Simulation summary

* V3Fe2Ga2 in R-3m, no. 166: r2SCAN meta-GGA largest spin magnetic moment in an atom-centered sphere 1.98 μB
* NaUSiO5 in C2/c: r²SCAN+U largest spin magnetic moment in an atom-centered sphere 0.89 μB, average spin splitting within 1 eV below the valence band maximum 0.001 eV, average spin splitting within 1 eV above the conduction band minimum 0.022 eV, E(best non-AM order) − E(best AM order) -0.1 meV per magnetic atom
* Na3Zn2RhO6 in C2/m, no. 12: r2SCAN meta-GGA largest spin magnetic moment in an atom-centered sphere 0.86 μB
* EuCoGe3 in I4mm: r2SCAN meta-GGA largest spin magnetic moment in an atom-centered sphere 6.71 μB
* NaCeNiS3 in Cmcm, no. 63: r2SCAN meta-GGA largest spin magnetic moment in an atom-centered sphere 0.99 μB
* GdCuAl3 in I4mm, no. 107: r2SCAN meta-GGA largest spin magnetic moment in an atom-centered sphere 7.13 μB
* MgTiCo2 in Fm-3m, no. 225: r2SCAN meta-GGA largest spin magnetic moment in an atom-centered sphere 1.15 μB
* Ti3V3Sb2 in R32: r2SCAN meta-GGA largest spin magnetic moment in an atom-centered sphere 1.13 μB